* sulvanite-type Cu3TaS4: PBEsol static εr 7
* Sc6InAlN8 (Pmmm), C substituting for N (next to 1 Al and 5 Sc), 12.5% C: PBE cell parameter a 3.196 angstrom, b-axis lattice constant 6.389 angstrom, unit-cell edge length c 9.063 angstrom, average bond length at the dopant site (6 nearest neighbors) 2.271 angstrom, relative change in volume per atom 1.497 %
* CrB-type NiB(001) slab, 10.4 Å film: PBEsol average DOS within approximately ±0.2 eV of the Fermi level 0.284 states/eV per atom
* trigonal HfTiVN3 (P3m1, no. 156), O_N center (next to 3 Hf and 3 Ti), 16.7% O: PBEsol average DOS within approximately ±0.4 eV of the Fermi level 0.515 states/eV per atom
* orthorhombic TiNbO4(100) slab (Cmmm, no. 65), 6.6 Å film: vdW-DF-cx surface energy σ 0.9 J/m2
* P, Sb_P center in a sheet, 1 in 32: r2SCAN (remark: doubtful) ionization potential 6.3 eV
* B3P2N (Cmc21), O substituting for P, 1 in 16: HSE06@PBE calculated widest band gap in the vicinity of the Fermi level 1.336 eV, calculated ε(lowest unoccupied) − ε(highest occupied) 0.869 eV, total magnetization of the cell 0.997 μ_B, highest spin magnetic moment among all atomic sites 0.107 μ_B
* rhombohedral ScYO3 (R3c, no. 161): SevenNet-l3i5 (machine-learned potential) atomic volume 13 Å³/atom
* CrCoCu (Imm2), (110) surface, 10.1 Å film: PBEsol (remark: doubtful) surface energy σ 2.5 J/m2
* In4TeSeS2 (Cm): HSE06@PBE calculated band gap 1.1 eV
* trigonal HfTiSe4 (P-3m1, no. 164): rVV10 average DOS within approximately ±0.4 eV of the Fermi level 0.239 states/eV per atom
* lautite (CuAsS) (Pnma, no. 62), (010) surface plane, 5.7 Å film: PBE conduction band minimum below the vacuum level 4.0 eV
* NbMoRu2 (P4/mmm): PBEsol average DOS within approximately ±0.4 eV of the Fermi level 1.069 states/eV per atom
* tetragonal LaC2 (I4/mmm): rVV10 average DOS within approximately ±0.4 eV of the Fermi level 0.354 states/eV per atom
* rhombohedral ZrTiN2 (R-3m, no. 166), neutral V_Zr center, 28-atom cell, from the pure elements: PBE formation enthalpy 2.3 eV
* orthorhombic SnSiO4 (P2_12_12, no. 18): r2SCAN cell parameter a 4.364 angstrom, b-axis lattice constant 4.913 angstrom, unit-cell edge length c 5.424 angstrom, mass per unit volume 6.019 g/cm^3, mean distance to the closest neighbouring atom 1.822 angstrom, smallest interatomic separation 1.771 angstrom